First-principles data

Formula; System; Functional; Remark; Optical level for charge -1 to 0, above the valence-band maximum of monoclinic HfO₂ [eV]; Ionic relaxation energy in charge state 0 after a vertical transition from charge state -1 [eV]; Offset ΔQ of the potential energy minima in the configuration coordinate diagram, 0/-1 [amu^½ Å]
an O vacancy near the interface of monoclinic HfO2(001) on amorphous SiO2; 0.8 Å into the monoclinic HfO2 from interface 2, at a site bonded to 2 Hf; DFT-HSE06; "one site in one model; this method missed its lab check"; 4.30; 1.12; 4.2